At the r²SCAN+rVV10 level, single Ga atom on suspended single-layer 1H-WS<sub>2</sub> with one V_S in the top face (relaxed adsorption geometry, approach from above) shows a shortest Ga-S distance of 3.15 Å.